DFT results

compound; symmetry; case; theory; remark; result
Ge3SnC6; R3m; -; rev-vdW-DF2; -; mean atomic volume 11.7 Å^3/atom
B3N2As; R32; -; rVV10; -; mean atomic volume 13.4 Å^3/atom
Ca3Mn2CoRu3P6; F222; -; PBEsol+DMFT; -; "maximum long-time d-shell magnetic moment in the paramagnetic phase 0.563 Bohr magnetons; maximum short-time (τ = 0) d-shell moment 1.972 Bohr magnetons; quasiparticle mass enhancement 1.389"
UNiSn2; P4/nmm; -; PET-OMat-S (machine-learned potential); not the ground state; "elastic stiffness c44 32.48 GPa; Voigt-Reuss-Hill Poisson ratio ν_VRH 0.298; longitudinal sound velocity v_l (polycrystalline) 3.542 km s⁻¹; polycrystalline transverse sound velocity 1.898 km s⁻¹; Debye temperature Θ_D from the average sound velocity 226.7 K"
CrInF6; R-3; -; LDA+U; -; "orientationally averaged effective hole mass (harmonic average) 3.958 mₑ; maximum local spin moment 2.778 Bohr magnetons"
C4TeS5; Pc; at 2 GPa; rVV10; -; theoretical bandgap energy 0.56 eV
Pb3CdS2Se2; R3m; -1.5% biaxial strain in the (11-20) plane; vdW-DF-cx; doubtful; electron effective mass 0.16 mₑ
WRu8; I4/mmm; -; r²SCAN; -; DOS near E_F (about ±0.2 eV) 1.067 states/eV per atom
Ba4TiRu3O12; R-3m; -; LDA; doubtful: it includes the strain energy of another functional's geometry; E_f -2.51 eV atom⁻¹
TaMo2S2Se4; P3m1; -; r²SCAN+rVV10; -; DOS near E_F (about ±0.2 eV) 0.284 states/eV per atom
RbKPb2Sb2; P3m1; -; r²SCAN+SOC; -; mean atomic volume 39.5 Å^3/atom
Hf4Fe4Cu2Rh2AlIn3; Fmm2; -; r²SCAN; -; magnetic moment per atom 0.19 Bohr magnetons per atom